DFT results

LC-ωPBE-D3(BJ)/SMD//B3LYP-D4 with no outer waters predicts that the aqueous conversion of [TaO(C2H4NO2)2(OH)(H2O)] (distorted pentagonal bipyramidal, singlet, ligand bound by 2 amine N and 2 carboxyl O) to [TaO(C2H4NO2)(C2H5NO2)(OH)2] (octahedral, singlet, ligand bound by 1 amine N and 2 carboxyl O, protonated at amine N) (balanced by liquid water; ligand, in any protonation state: glycinate) (remark: not checked against measurements) has a standard free energy change ΔG° at 25 °C of 6.2 kJ mol⁻¹.